DFT results

| crystal | space group | functional | bulk modulus [GPa] |
|---|---|---|---|
| half-Heusler ZrNiGe | - | MACE-MPA-0 (machine-learned potential) | 154 |
| CaMgNH | No. 5 | PET-OMat-S (machine-learned potential) | 69 |